First-principles data

gaseous RuMeCl3⁻, doublet, anion of: trichloro(methyl)ruthenium by ωB97X-D3(BJ) (remark: a ground state's spin is unsure) -> θ_max(Cl–Ru–Cl) 150 deg